First-principles data

## Ir$_{5}$Pd in No. 65
r2SCAN results
atomic volume: 14.3 Å^3/atom

## Sc$_{2}$Se$_{2}$S in No. 12, Zn in an interstitial position
the study of a defect (r2SCAN, against HSE06's band edges) results
defect formation energy for a midgap Fermi level, minimized over the allowed atomic chemical potentials: -0.08 eV
formation energy of the interstitial with the Fermi level at midgap, referenced to the pure element: -0.24 eV

## BiInTeO$_{6}$ in No. 150, elements: metals
r2SCAN results
minimum anti-site pair energy: 0.41 eV

## ζ-Cu$_{10}$Sn$_{3}$ in No. 176
PBEsol results
bulk elastic modulus: 133 GPa

## CdGaSbS(11$\bar{2}$0) slab in No. 160
r2SCAN+rVV10 results
CBM depth below vacuum (semi-local functional): 4.24 eV
ionization potential (semilocal DFT): 4.81 eV

## Ti$_{2}$SnO$_{6}$ in No. 162
the study of doping limits (r2SCAN, against HSE06's band edges) results
n-type Fermi-level pinning position below the conduction band edge: -0.39 eV
p-type Fermi level limit above E$_{v}$: 1.64 eV
doping limit (lesser of n-type and p-type): -0.39 eV

## Ag8In7WTe8Se8 in C2
r2SCAN+rVV10 results
atomic volume: 30.1 Å^3/atom

## Zr$_{3}$Zn in No. 139
PBEsol results
atomic volume: 19.8 Å^3/atom

## Ca3BN3 in P4/mmm
the study of doping limits (r2SCAN, against HSE06's band edges) results
n-type Fermi-level pinning position below the conduction band edge: -0.75 eV
p-type Fermi level limit above E$_{v}$: -0.01 eV

## CaFeO2 in P-421m, (110) surface
band alignment (HSE06, as a correction to r2SCAN) results
remark: about 2.1 eV more on a face of like energy
ΔE$_{c}$ relative to InP (HSE06): 0.79 eV

## Ti$_{3}$GaC$_{2}$ in No. 194
PBEsol results
modulus of rigidity (G): 134 GPa
elastic modulus: 320 GPa

## A15 V$_{3}$As(111) slab in No. 223
PBEsol results
workfunction: 3.96 eV

## Pb$_{8}$Zr$_{5}$Ti$_{3}$O$_{24}$ in No. 6, Sc-on-Zr substitution
r2SCAN, against HSE06's band edges results
E$_{A}$ − E$_{V}$: 0.34 eV
ionisation energy of the defect's deepest level with respect to the closer band edge: 0.34 eV
photon energy ħω_max at the maximum of the defect emission band: 2.37 eV
classical barrier for nonradiative carrier capture: 1.54 eV

## La3BiCu2O8 in P4mm
r2SCAN results
largest atom-resolved magnetic moment: 0.46 Bohr magnetons
net magnetization: 0.00 T
modulus of the electron spin polarization P(E$_{F}$): 0.00 %
energy by which FM order is favored over the best competing order: -37 meV per magnetic atom

## Ba$_{2}$TeO$_{5}$ in No. 15
r2SCANh results
calculated minimum direct band gap: 4.28 eV
calculated E$_{g}$ (with SOC): 4.29 eV
density: 6.32 g/cm3
E$_{compound}$ − E$_{competing}$ phases: 39 meV per atom

## Ga$_{4}$ZrO$_{8}$ in No. 12
HSE06 results
calculated minimum direct band gap: 4.71 eV
calculated E$_{g}$ (with SOC): 4.69 eV
density: 5.40 g/cm3
E$_{compound}$ − E$_{competing}$ phases: 31 meV per atom

## ZnAl4As4Se in R3m
r2SCAN+rVV10 results
density: 4.04 g/cm3
E$_{compound}$ − E$_{competing}$ phases: 3 meV per atom
E$_{coh}$ per atom: 3.81 eV/atom

## ZrAsSe in No. 12
r2SCAN+rVV10 results
atomic volume: 20.3 Å^3/atom

## Mg$_{2}$Fe$_{2}$Ge$_{2}$N in No. 12, neutral N vacancy
r2SCAN results
change in net spin moment caused by a single vacancy: 0.00 Bohr magnetons

## CeNiGa(101) slab in No. 62
r2SCAN results
r²SCAN ΔE$_{ads}$(H): -0.80 eV
r2SCAN E$_{ad}$(CH$_{3}$): 0.12 eV
difference in adsorption energy (H minus CH$_{3}$) at the r2SCAN level: -0.92 eV

## NdLuO$_{3}$(100) slab in No. 62
r2SCAN results
surface energy γ: 1.28 J/m²

## MgZrN$_{2}$ in No. 141, face: (1 0 0)
a search for surface states (r2SCAN) results
calculated energy range of the band gap covered by surface states: 0.08 eV
calculated extent of occupied surface states into the band gap: 0.08 eV
calculated in-gap extent of unoccupied surface states below the bulk CBM: 0.00 eV

## orthorhombic copper(II) selenide
PBEsol results
density: 6.22 g/cm3
E$_{compound}$ − E$_{competing}$ phases: 20 meV per atom
electronic density of states at the Fermi level N(E$_{F}$): 0.32 per eV per atom
observed: CuSe (klockmannite, P63/mmc): density 5.99 g/cm³ (natural mineral)

## SbSe in No. 164
r2SCAN+rVV10 results
bulk elastic modulus: 34 GPa